TaVCSe2 in No. 156; r2SCAN+D3(BJ); theoretical band gap: 0.00 eV
ordered Sn0.4Ge0.6 in No. 160; DFT-PBEsol; theoretical band gap: 0.00 eV
Mg2ScPd2 in No. 12; HSE12; theoretical band gap: 0.00 eV
AgAuO2 in No. 63, using the NaAuO2 cell parameters; vdW-DF2; theoretical band gap: 0.00 eV